r2SCAN+rVV10 run on amorphous SiO2 with 4.1 OH/nm², reaction C3H9OSi* + H* → C3H10OSi at a full inhibitor layer of (dimethylamino)trimethylsilane (bound by SiMe3(NMe2) + H* → SiC3H9* + C2H7N; 2.8 per nm²), supercell area of 1.45 nm² (remark: one patch of a glass that a learned potential made; the slab has a lower form) finished: d(O–Si) of the new bond in the product = 1.64 Å